Computed values

transition-state theory on HSE06-D3(BJ)//r2SCAN+rVV10 run on OH-terminated amorphous HfO₂ (6.7 OH nm⁻²), Hf(NO3)4 adsorbed on a full inhibitor layer of bis(dimethylamino)dimethylsilane (bound by SiMe2(NMe2)2 + H* → SiC4H12N* + C2H7N; 1.7 per nm²), 1.19 nm² periodic slab, gas held at 10 Pa (remark: not checked against measurements; one patch of a glass that a learned potential made; with estimated vibrations) finished: common logarithm of the fraction of sites occupied by the intact molecule at equilibrium at 250 °C, disregarding reactions = -8.4
r2SCAN+rVV10 run on TiN(111), with a full layer of O in the places of the next N, and H on one O in three, carrying the product of O-H* + CoCp2 → O-Co(C5H5)* + CpH, reaction Co(C5H5)* + H2 → CoH(C5H5)* + H* (with that H on an atom that held the fragment), 0.93 nm² cell (remark: the precursor's own reaction is doubtful; the reference surface isn't in its lowest form) finished: length of the new H-O bond in the product = 0.99 Å, length of the new Co-H bond in the product = 1.52 Å
transition-state theory on rev-vdW-DF2//r2SCAN+rVV10 run on clean Cu(111) surface, bis(ethylcyclopentadienyl)ruthenium adsorbed on a full inhibitor layer of butylsilane (bound by SiH3(nBu) → SiC4H11* + ½ H2; 6.1 per nm²), less one molecule per cell,, 1.48 nm² periodic slab, gas held at 10 Pa (remark: not checked against measurements; with estimated vibrations) finished: common logarithm of the fraction of sites occupied by the intact molecule at equilibrium at 250 °C, disregarding reactions = -8.0
transition-state theory on optB88-vdW//r2SCAN+rVV10 run on OH-terminated amorphous SiO₂ (4.1 OH nm⁻²), reaction O-[C3H9Si]* + AlHMe2 → O-AlHMe* + [C3H9Si]Me (AlHMe2 = hydridodimethylaluminium) at a full inhibitor layer of (dimethylamino)trimethylsilane (bound by SiMe3(NMe2) + H* → SiC3H9* + C2H7N; 2.8 per nm²), less one molecule per cell,, 1.45 nm² periodic slab, gas held at 10 Pa (remark: not checked against measurements; one patch of a glass that a learned potential made; the slab has a lower form; with estimated vibrations) finished: log10(k/s⁻¹) from the adsorbed state at 250 °C = -3.2